Calculated properties

Calculations on Hf2Pt3Ni3 [Pmmm, no. 47] with MACE-MPA-0 (machine-learned potential) yield a formation energy of -0.8 eV per atom.
With MS-B86bl, we obtain for Ti4O5 [I4/m, no. 87] (-1% biaxial strain in the (100) plane) a calculated band gap of 0.0 eV.
With MACE-MPA-0 (machine-learned potential), we obtain for antiperovskite Ba3SnO [Pm-3m, no. 221] (-1.5% uniaxial strain along [001]) (remark: without LO-TO splitting) a highest zone-center phonon of 151 cm⁻¹.
Calculations on Ta3ZnN [Cmcm, no. 63] (at 4 GPa) with HSE06 hybrid DFT yield a volume of 14 Å³ per atom.
With optB86b-vdW, we obtain for TiIrRhGa [I-4m2, no. 119] (remark: doubtful: it includes the strain energy of another functional's geometry) a formation energy of -0.8 eV per atom.
Calculations on VCo4Ga3 [Cmcm] (at 5 GPa) with GGA-PBEsol yield a volume of 11 Å³ per atom.
With HSE06 hybrid DFT, we obtain for Ba2Zn2PSbO [Cm, no. 8] a calculated band gap of 1.1 eV.
With vdW-DF-C09, we obtain for CoCr2Se4 [C2/m, no. 12] (+3% biaxial strain in the (001) plane) a density of states within about 0.2 eV of the Fermi level of 0.424 states/eV per atom, a spin polarisation near the Fermi level of 67.00 % and a largest spin moment on one atom of 3.095 μB.
With r²SCAN+rVV10+SOC, we obtain for Pd3In2Sn3 [R-3m, no. 166] (at 20 GPa) a volume of 17 Å³ per atom.
Calculations on MnSn6 [Cmcm, no. 63] (at 3 GPa) with GGA-PBEsol yield a volume of 23 Å³ per atom.
Calculations on CaInVF6 [P312, no. 149] (+2% uniaxial strain along [0001]) with LDA+U yield a largest spin moment on one atom of 1.842 μB.
Calculations on C2Cl4N3P [Cmcm, no. 63] (at 0.5 GPa) with r²SCAN+D4 yield an electron effective mass of 3.90 electron masses.
Calculations on NbAl2 [P6422, no. 181] (on the lattice of WAl2) with r²SCAN+SOC yield a density of states within about 0.2 eV of the Fermi level of 0.707 states/eV per atom.
With r2SCAN meta-GGA, we obtain for Mg2AuInS4 [I-42m] (+3% biaxial strain in the (001) plane, other dimensions held) an electron effective mass of 0.19 electron masses.
Calculations on WMo3Se3Te5 [P3m1, no. 156] (-1.5% biaxial strain in the (0001) plane) with rev-vdW-DF2 yield a calculated band gap of 0.2 eV.
Calculations on TiRh2Al [Fm-3m, no. 225] with GW (G0W0@PBEsol) yield a calculated band gap of 0.0 eV.